Calculated properties

When Cs3Li3P2 in R-3m, #166 is calculated with SCAN+rVV10, the conduction-band effective mass is 0.25 m_e.